Computed values

optB88-vdW//r2SCAN+rVV10 predicts that the reaction Ru(tmm)(CO)3 → C7H5O3Ru* + H* (by C-H scission, on the surface's metal atoms; Ru(tmm)(CO)3 = tricarbonyl(trimethylenemethane)ruthenium) on O-precovered Ru(0001) (θ = 0.25 ML, hcp hollows, 2×2 structure) (1.01 nm² cell) (remark: r2SCAN+rVV10 missed its lab check on barriers) has an activation barrier (from the adsorbed state) of 1.13 eV and a transition-state energy (relative to the separated reactants) of -1.36 eV.
RPBE//r2SCAN+rVV10 predicts that the reaction O-WF5* + H2O2 → O-WF4(OOH)* + HF (co-reactant's ligand exchange; following O-H* + WF6 → O-WF5* + HF; the grafted W is bonded to one O of the surface) on α-cristobalite SiO2(101) surface with a single-silanol density of 4.9 nm⁻² (1.63 nm² cell) (remark: r2SCAN+rVV10 missed its lab check on barriers; a lower path may exist) has an activation barrier (from the adsorbed state) of 1.33 eV, a transition-state energy (relative to the separated reactants) of 1.00 eV, a reverse barrier (from the adsorbed products) of 0.08 eV and an overall barrier (largest rise from any state to a later one, desorption included) of 1.33 eV.
HSE06-D3(BJ)//r2SCAN+rVV10 with a ωB97M-V cluster correction predicts that the reaction O-H* + MoO2Cl2 → O-MoO2Cl* + HCl (first ligand exchange) on Si(100)-2×1 covered by OH and H (one each per dimer), same-side OH arrangement along the dimer row (1.18 nm² cell) (remark: r2SCAN+rVV10 missed its lab check on barriers) has an activation barrier (from the adsorbed state) of 0.74 eV, a transition-state energy (relative to the separated reactants) of -0.34 eV, a reverse barrier (from the adsorbed products) of 0.23 eV and an overall barrier (largest rise from any state to a later one, desorption included) of 0.74 eV.
HSE06-D3(BJ)//r2SCAN+rVV10 gives the reaction O-H* + ZrCp(NMe2)3 → O-Zr(C5H5)(NMe2)2* + HNMe2 (first ligand exchange) on hydroxylated monoclinic ZrO2(-111) surface with a bridging OH density of 4.5 nm⁻² (1.33 nm² cell) (remark: r2SCAN+rVV10 missed its lab check on barriers; the saddle covers only part of the step; the saddle may be that of another motion) an activation barrier (from an intermediate) of 0.21 eV, a transition-state energy (relative to the separated reactants) of -2.37 eV, a reverse barrier (from the adsorbed products) of 0.41 eV and an overall barrier (largest rise from any state to a later one, desorption included) of 0.32 eV.
HSE06-D3(BJ)//r2SCAN+rVV10 predicts that the etch step (*Ge)2SiF2 + HF(g) → (*Ge)SiF3 + *GeH (HF breaking the Si-Ge back bond; once the site has reacted with 1 HF) on Si0.5Ge0.5(100)-2×1 capped with one H per dimer atom (at a site where one Si atom starts bonded to F at 1.60, F at 1.60, Ge at 2.37, Ge at 2.37 Å, 1.22 nm² cell) (remark: r2SCAN+rVV10 missed its lab check on barriers; a lower path may exist; one random arrangement of the alloy) has an activation barrier (from the adsorbed state) of 1.57 eV, a transition-state energy (relative to the separated reactants) of 1.33 eV and a reverse barrier of 2.27 eV.
r2SCAN+rVV10 gives the reaction MoOCl4* + H2 → MoHOCl3* + HCl on amorphous Al2O3 with 7.2 OH per nm², carrying the product of MoCl5 → MoCl4* + Cl* (with one of the surface's O pulled off it and onto the Mo in the product's settled form, so that the unit has no bond to the surface) (1.11 nm² cell) (remark: not checked against measurements; one patch of a glass that a learned potential made; the precursor's own reaction is doubtful; the slab has a lower form) an activation barrier (from the adsorbed state) of 1.01 eV, a transition-state energy (relative to the separated reactants) of 0.95 eV, a reaction energy (from the separated reactants to the adsorbed products) of 0.83 eV, a reaction energy (from the separated reactants to the separated products) of 1.34 eV and a desorption energy of the gaseous product of 0.51 eV.
ωB97M-V//r2SCAN+rVV10 gives the reaction OH* + ethanedithiol → C2H5S2* + H2O (ethanedithiol = 1,2-ethanedithiol) on amorphous HfO2 with 6.7×10¹⁴ OH/cm² (1.19 nm² cell) (remark: r2SCAN+rVV10 missed its lab check on barriers; a lower path may exist; one patch of a glass that a learned potential made) an activation barrier (from the adsorbed state) of 0.71 eV and a transition-state energy (relative to the separated reactants) of -0.50 eV.
r2SCAN+rVV10 predicts that the reaction AlMe2(OiPr) → C5H12AlO* + H* (by C-H scission, with the H going to the surface's N; AlMe2(OiPr) = isopropoxodimethylaluminium) on clean (100) surface of TiN (1.16 nm² cell) (remark: this method missed its lab check on barriers) has an activation barrier (from the adsorbed state) of 1.40 eV and a transition-state energy (relative to the separated reactants) of -1.50 eV.